Calculated properties

[r²SCAN+D3(BJ)-ATM] AuAgF6 (P312), Pd substituting for Ag, substitution level 1/6: total spin magnetic moment of the cell = 3 μ_B, largest local spin magnetic moment μ_spin = 0.450 μ_B
[HLE17] Mg3V2O8 (R-3m), P substituting for O (3-fold site), 1 in 32: total spin magnetic moment of the cell = 0.975 μ_B, largest local spin magnetic moment μ_spin = 0.365 μ_B
[DFT-HSE06] Cd2SeTe (P3m1), Bi substituting for Cd (next to 1 Se and 3 Te), substitution level 1/16 (remark: doubtful): total spin magnetic moment of the cell = 0.500 μ_B, largest local spin magnetic moment μ_spin = 0.175 μ_B
[TM] Sr8AuAs5 (I-4), neutral Au antisite on the As site (site 1 of 2), periodic cell with 28 atoms (remark: doubtful: the moment doesn't fit the electron count, so bands are partly filled on this k-mesh): total spin magnetic moment of the cell = 1.417 μ_B, largest local spin magnetic moment μ_spin = 0.043 μ_B
[DFT (LDA)] MgMnBi2S4Cl2 (C2/m), neutral H interstitial, periodic cell with 30 atoms (remark: not the ground state): total spin magnetic moment of the cell = 14 μ_B, largest local spin magnetic moment μ_spin = 4.650 μ_B
[HISS] In2Ga2SSe3 (P3m1), neutral vacant Ga site (site 2 of 4), periodic cell with 48 atoms (remark: doubtful): total spin magnetic moment of the cell = 0.500 μ_B, largest local spin magnetic moment μ_spin = 0.047 μ_B
[DFT (LDA)] Ga7AlTe4Se4 (P3m1), Pb substituting for Ga (site 5 of 7), substitution level 1/21 (remark: doubtful): total spin magnetic moment of the cell = 0.237 μ_B, largest local spin magnetic moment μ_spin = 0.071 μ_B
[DFT (LDA)] PdSe6Cl2 (P21/c), P substituting for Se (site 1 of 3), substitution level 1/24: total spin magnetic moment of the cell = 1 μ_B, largest local spin magnetic moment μ_spin = 0.544 μ_B
[DFT-PBEsol] Al4PAsSb2 (R3m), neutral Sb-on-Al antisite (next to 1 As and 3 P), 32-atom cell (remark: doubtful): total spin magnetic moment of the cell = 0.139 μ_B, largest local spin magnetic moment μ_spin = 0.018 μ_B
[SOGGA] Ca5P3H (P63/mcm), neutral native Ca interstitial, periodic cell with 36 atoms (remark: doubtful: the moment doesn't fit the electron count, so bands are partly filled on this k-mesh): total spin magnetic moment of the cell = 1.165 μ_B, largest local spin magnetic moment μ_spin = 0.082 μ_B
[DFT (LDA)] PbGe2Br6 (R-3m), neutral vacant Ge site, periodic cell with 36 atoms (remark: doubtful: the moment doesn't fit the electron count, so bands are partly filled on this k-mesh): total spin magnetic moment of the cell = 1.54 μ_B, largest local spin magnetic moment μ_spin = 0.162 μ_B
[r²SCAN+rVV10] thortveitite-type Sc2Ge2O7 (C2/m), Sn substituting for Sc, 1 in 6: total spin magnetic moment of the cell = 1 μ_B, largest local spin magnetic moment μ_spin = 0.233 μ_B
[AM05] tetragonal lead(II) titanate, Sc substituting for Pb, substitution level 1/8 (remark: doubtful): total spin magnetic moment of the cell = 0.020 μ_B, largest local spin magnetic moment μ_spin = 0.004 μ_B
[DFT-PBEsol] Cd5Hg2S6Se (Imm2), Mn substituting for Cd (site 3 of 5), substitution level 1/10: total spin magnetic moment of the cell = 5 μ_B, largest local spin magnetic moment μ_spin = 4.137 μ_B
[MS0] WMo3Se7Te (P3m1), In substituting for W, 1 in 4 (remark: doubtful): total spin magnetic moment of the cell = 0.111 μ_B, largest local spin magnetic moment μ_spin = 0.018 μ_B
[DFT (LDA)] Ga3AlP2As2 (Cmm2), neutral Ga antisite on the As site, periodic cell with 32 atoms (remark: doubtful): total spin magnetic moment of the cell = 0.070 μ_B